With rev-vdW-DF2, we obtain for W₂SSe₃ in No. 164 (P3̄m1 site ordering, fraction of unlike pairs = 20%) a heat of formation of -0.65 eV/atom.
Calculations on Mo₂S₃Te in No. 31 with PBE+D3(BJ) yield a heat of formation of -0.81 eV/atom.
With PW91, we obtain for BaPb₃Al₂Bi₂O₁₂ in No. 107 (remark: doubtful: it includes the strain energy of another functional's geometry) a heat of formation of -1.66 eV/atom.
With DFT (PBE), we obtain for In₃PAs₂ in No. 156 a heat of formation of -0.25 eV/atom.
With DFT (PBEsol), we obtain for Ti4AlGeC2 in P-6m2 (remark: doubtful: it includes the strain energy of another functional's geometry) a heat of formation of -0.83 eV/atom.
Calculations on CsAsBr₄ in No. 65 with r2SCAN meta-GGA yield a heat of formation of -1.01 eV/atom.
Calculations on Mg6CuSb in Amm2 with DFT-LDA (remark: doubtful: it includes the strain energy of another functional's geometry) yield a heat of formation of -0.02 eV/atom.
Calculations on MoReTe₄ (molybdenum rhenium telluride) in No. 187 with DFT (PBE) (remark: doubtful: it includes the strain energy of another functional's geometry) yield a heat of formation of -0.02 eV/atom.
With MACE-MPA-0 (machine-learned potential), we obtain for Hf3Zr5N8 in P3m1 a heat of formation of -1.73 eV/atom.
With MACE-MPA-0 (machine-learned potential), we obtain for PdSb (palladium antimonide) in No. 194 (from an initial WZ structure) a heat of formation of -0.21 eV/atom.
With MACE-MPA-0 (machine-learned potential), we obtain for PbSiSb₂ in No. 160 (remark: doubtful: it includes the strain energy of another functional's geometry) a heat of formation of 0.22 eV/atom.
Calculations on Ba₃Sn₂ intermetallic in No. 96 with DFT (PBEsol) yield a heat of formation of -0.70 eV/atom.
With DFT (PBE), we obtain for Ga₂Al₃N₄As in No. 160 a heat of formation of -0.77 eV/atom.
With DFT (PBEsol), we obtain for Cd₆P₃As in No. 166 a heat of formation of 0.15 eV/atom.
Calculations on Li₂ScTaCo₄ intermetallic in No. 166 with DFT (PBE) yield a heat of formation of -0.01 eV/atom.
Calculations on W₂VSi₃ (tungsten vanadium silicide) in No. 8 with r2SCAN meta-GGA yield a heat of formation of -0.22 eV/atom.